| Formula | Symmetry | Theory | Result |
|---|---|---|---|
| strontium tantalum oxynitride | #9 | r²SCAN | B/G 1.55; longitudinal wave velocity 6.18 km s⁻¹; S-wave velocity VS 3.64 km s⁻¹; average elastic wave velocity vm 4.04 km s⁻¹; T_Debye 509 K; amorphous limit of the lattice thermal conductivity 1.3 W m-1 K-1 |
| RuCoSc | #74 | r²SCAN | largest magnetic moment from the spin density integrated over an atomic sphere 1.58 Bohr magnetons; average spin splitting in the highest 1 eV of occupied states 0.246 eV; mean spin splitting ⟨ΔEs⟩ of the empty bands (lowest 1 eV) 0.16 eV; largest transport spin polarization 82 %; ΔE (lowest non-altermagnetic order minus lowest altermagnetic order) 3.6 meV per magnetic atom |